Calculated properties

[ωB97X-D3(BJ)] gaseous HfCl4(PH3)⁻, doublet, anion of: tetrachloro(phosphine)hafnium: energy of zero-point vibrations = 0.848 eV
[ωB97X-D3(BJ)] gaseous Ir(OAc)3⁻, doublet, anion of: tris(acetato)iridium: energy of zero-point vibrations = 4.205 eV
[ωB97X-D3(BJ)] gaseous WO2(OEt)2⁺, doublet, cation of: diethoxodioxotungsten: energy of zero-point vibrations = 4.015 eV
[ωB97X-D3(BJ)] gaseous Ti(OtBu)3⁺, singlet, cation of: tris(tert-butoxo)titanium: energy of zero-point vibrations = 10.355 eV
[ωB97X-D3(BJ)] gaseous Hf(NMe2)(OMe)⁻, doublet, anion of: (dimethylamido)(methoxo)hafnium (remark: more diffuse functions might bind the anion more): energy of zero-point vibrations = 3.291 eV
[ωB97X-D3(BJ)] gaseous Bi(OH)3⁺, doublet, cation of: trihydroxobismuth: energy of zero-point vibrations = 1.064 eV, min. harmonic vib. freq. = 153 1/cm, highest vibrational frequency in the harmonic approximation = 3833 1/cm
[ωB97X-D3(BJ)] gaseous WF5(OEt)⁻, doublet, anion of: ethoxopentafluorotungsten: energy of zero-point vibrations = 2.206 eV
[ωB97X-D3(BJ)] gaseous RhCp(CO), name: carbonyl(cyclopentadienyl)rhodium (remark: a ground state's spin is unsure): energy of zero-point vibrations = 2.500 eV